Computed values

dried amorphous SiO2 surface exposing strained Si sites (free OH density 1.4 nm⁻²), reaction O-H* + GeH4 → O-GeH3* + H2, 1.45 nm² cell, gas at 10 Pa / transition-state theory on ωB97M-V//r2SCAN+rVV10 (remark: r2SCAN+rVV10 missed its lab check on sticking probabilities; one patch of a glass that a learned potential made; the slab has a lower form; with estimated vibrations) / log10 of the forward rate constant from the adsorbed state (s⁻¹) at 250 °C: -7.9